Compound & Space group & Case & Functional & Result \\
\hline
BeInAlSiS$_{6}$ & #144 & - & r²SCAN & computed least direct gap 2.92 eV \\
Y2MgZrTe6 & Fdd2 & no spin & r²SCAN+rVV10 & density 5.40 g/cm³; cohesive energy 4.46 eV/atom \\